DFT results

monoclinic ordered Cd₀.₅Hg₀.₅S (space group Cm, no. 8), [100] axis strained uniaxially by +0.5% | HSE06@PBE | calculated band gap: 1.17 eV
trigonal ordered In₀.₅Al₀.₅N (space group P3m1, no. 156) | optB86b-vdW | cell volume per atom: 13.1 Å³ per atom